Simulation summary

substitutional aluminum (Al_Zn) near the interface in an amorphous Al2O3-on-InGaZn4O7 stack, both layers amorphous, a-Al2O3 side, 0.0 Å from interface 2, site with 3 O nearest neighbors
functional: HISS
remark: one site in one model; shallow levels aren't counted
stable charge across the gap of amorphous InGaZn4O7: 1 e